{"formula": "BaPdP", "sg": "P-6m2, no. 187", "xc": "AM05", "density of states within about 0.2 eV of the Fermi level [states/eV per atom]": 0.561, "mean Fermi velocity [10⁵ m/s]": 4.782}
{"formula": "BaCa3Se4", "sg": "P4/mmm, no. 123", "case": "at 2 GPa", "xc": "r2SCAN meta-GGA", "lowest optical phonon at the zone centre (negative if imaginary) [cm⁻¹]": 47.33, "mean electronic relative permittivity": 5.099, "long-wavelength refractive index (mean over directions)": 2.258, "birefringence (extraordinary less ordinary index)": 0.000}
{"formula": "BaAg2Sn2", "sg": "I4/mmm, no. 139", "case": "-1.5% biaxial strain in the (100) plane", "xc": "optB88-vdW", "density of states within about 0.2 eV of the Fermi level [states/eV per atom]": 0.383, "energy relative to the unstrained cell [meV/atom]": 3.715, "mean in-plane stress, positive in tension [GPa]": -1.445}
{"formula": "Ca3Mg3N4", "sg": "C2", "xc": "r2SCAN meta-GGA", "highest zone-centre vibration of the computed cell [cm⁻¹]": 517.2}